DFT results

Within PBEsol on r²SCAN geometries, platinum diffusing by the vacancy mechanism in TaB₂ (P6/mmm) (substitutional on the Ta site, paired with V_Ta) (remark: not checked against measurements; activation energies built on it missed their lab check) is found to have a barrier to migration parallel to the (001) plane of 5.32 eV, an upper bound on the 3D migration barrier of 7.95 eV and an E_saddle,max (solute hops) − E_min (solute–vacancy pair) of 5.32 eV.
An In atom (neighbours O at 2.07, 2.16, 2.18, 2.19, 2.33 and 2.36 Å; nearest metal Ga at 3.15 Å; 3.94 Å from the defect) at an O vacancy with one H 2.5 Å away (charge 0; as H on metal; the missing O was bonded to 2 In and 2 Zn; the metals nearest to the vacant site are In at 2.3 Å, Zn at 2.4 Å, Zn at 2.4 Å, In at 2.8 Å and Zn at 2.9 Å) in amorphous InGaZnO₄ (a-InGaZnO₄) was studied in HSE06 on r²SCAN geometries (remark: a learned potential made the glass; it may ionize in a larger cell; this form is never the stable one in HSE06), where its l = 0 component of the spin population in the atom's PAW augmentation sphere equals 0.007 electrons, its n_p↑ − n_p↓ within the atomic PAW sphere equals 0.001 electrons and its n_d↑ − n_d↓ in the atom's PAW sphere equals 0.001 electrons.
Within r²SCAN+rVV10 on rev-vdW-DF2 geometries, an ordered monolayer of the sulfonic acid C10H5F17O3S (R-SO3H → RSO3* + ½ H2, R = 1H,1H,2H,2H-perfluorodecyl) on bare Pt(111) (remark: not checked against measurements; a small difference, which magnifies errors; at one density or more, includes a rearrangement of the surface) is found to have a ΔE_rxn per additional molecule for a coverage change from 3.00 to 3.75 nm⁻² (exothermic if negative) of -2.3 eV.
Ti2N (P42/mnm) (anti-rutile-type structure, in tension along [100], other stresses relaxed) was studied in RPBE (remark: not checked against measurements), where its engineering strain corresponding to the ideal tensile strength equals 30 %.